First-principles data

r2SCAN with HSE06 band edges predicts that a native N interstitial in ordered Sc0.5Al0.5N (Pmc2_1, orthorhombic) has an E(+/0) - E_VBM of 1.23 eV.

DFT-r2SCAN predicts that Zr6AuSb2 (P-62m, hexagonal) has a principal EFG component V_zz at the Au site of 11.0 ×10²¹ V/m², a η_Q(Au) of 0.00, an Au NQCC (absolute value) of 146 MHz and a highest nuclear quadrupole resonance frequency of gold of 73.1 MHz.

r2SCAN with HSE06's shift predicts that amorphous GeTeS (atomic ratio Ge:Te:S = 44:24:32) (remark: a learned potential made the glass) has an index of refraction at 1550 nm of 3.416.

DFT-r2SCAN gives a neutral missing Bi atom in NiBi (Cmcm, orthorhombic) (Bi-rich) (remark: ends as Ni on Bi's site beside a vacancy of Ni) a formation energy E_f of 1.08 eV.

r2SCAN+SOC predicts that Co8NiSi4B2 (I-42m, tetragonal) has a Ni orbital moment for magnetization along the c axis of 0.002 μB, a B orbital moment for magnetization along the c axis of -0.002 μB, a Co orbital moment for magnetization along the a axis of 0.023 μB, a Ni orbital moment for magnetization along the a axis of 0.000 μB and a B orbital moment for magnetization along the a axis of -0.001 μB.

DFT-r2SCAN predicts that NiCr2O4 (Ima2, orthorhombic) has a T_CW of -382 K. In experiments on NiCr2O4 (spinel, Fd-3m), the Curie-Weiss temperature is -570 K.

r2SCAN+rVV10 with HSE06 band edges gives F-43m ZnTe(110) on R3m GeTe(11-20) (remark: this method missed its lab check) a hole barrier from ZnTe into GeTe of -0.69 eV.

DFT-r2SCAN predicts that LaP5O14 (P2_1/c, monoclinic) (temp. 300 K) has a median free path of the heat carriers of 3.7 nm and a median phonon lifetime (heat-carrying modes) of 2.2 ps.

r2SCAN with HSE06 band edges predicts that Ba-site La in double perovskite Ba2MgMoO6 (under the most favorable growth conditions for the defect) (remark: further charges may be stable) has a formation energy at the VBM for charge state +1 of -2.87 eV and a formation energy at the VBM for charge state 0 of 0.01 eV.

DFT-r2SCAN predicts that Sc8O2N (P-3m1) has a principal EFG component V_zz at the O site of 0.52 ×10²¹ V/m², a η_Q(O) of 0.00, an O NQCC (absolute value) of 0.321 MHz and a highest nuclear quadrupole resonance frequency of oxygen of 0.096 MHz.

r2SCAN with HSE06 band edges gives O-site N in Ba3V2O8 (R-3m, rhombohedral) (6c site (0, 0, 0.33), most favorable growth conditions for this defect) a formation energy at the VBM for charge state +1 of -0.05 eV.

DFT-r2SCAN gives EuHgPb (P6_3mc, hexagonal) a Hg NQCC (absolute value) of 77.2 MHz and a highest nuclear quadrupole resonance frequency of mercury of 38.6 MHz.

BLYP predicts that alpha-GeTe has a bulk elastic modulus of 13 GPa. As measured, GeTe (R3m) has a bulk modulus of 49.9 GPa.

DFT-r2SCAN predicts that 193Ir Mössbauer spectroscopy of Y2Ir2In (C2/c, monoclinic) has an Ir Mössbauer ΔE_Q of -3.05 mm/s, a principal EFG component V_zz at the Ir site of -18.2 ×10²¹ V/m² and a η_Q(Ir) of 0.75.

r2SCAN+rVV10 with HSE06 band edges gives interstitial Hg in HgZnTe2 (P-4m2) (in the growth that favours it most) (remark: further charges may be stable) a formation energy with the Fermi level at midgap of 1.51 eV.

DFT-r2SCAN gives 193Ir Mössbauer spectroscopy of La5IrAg2 (Pbam, orthorhombic) an Ir Mössbauer ΔE_Q of 7.33 mm/s, a principal EFG component V_zz at the Ir site of 47.5 ×10²¹ V/m² and a η_Q(Ir) of 0.01.